Simulation summary

[r2SCAN] Mg3HfIr4 (P4/mmm): L* (CIELAB colour) = 82, redness (a*) = -4, CIE 1976 b* coordinate = 8, C* (CIELAB color) = 9